DFT results

We ran DFT-PBE on 6H-SiC (P63mc) (started as P63mc) and found that its energy relative to the Pmma phase is -772.8 meV atom⁻¹.
When KLaZr2O6 (Fm-3m) is calculated with DFT-r2SCAN (remark: doubtful: it includes the strain energy of another functional's geometry), the energy relative to the Pmma phase is 128.7 meV atom⁻¹.
When Bi (Im-3m) is calculated with r2SCAN+D3(BJ) (remark: doubtful: it includes the strain energy of another functional's geometry), the energy relative to the Pmma phase is 133.1 meV atom⁻¹.
We ran DFT-PBE on SiSn (P63mc) (remark: doubtful: it includes the strain energy of another functional's geometry) and found that its energy relative to the Pmma phase is -0.660 meV atom⁻¹.
We ran PET-OMAD-S (machine-learned potential) on AgNb (#221) and found that its energy relative to the Pmma phase is 237.6 meV atom⁻¹.
When MnCrTe₂ (#51) (from an orthorhombic Pmc2_1 starting model) is calculated with DFT-r2SCAN, the energy relative to the Pmma phase is 0.000 meV atom⁻¹.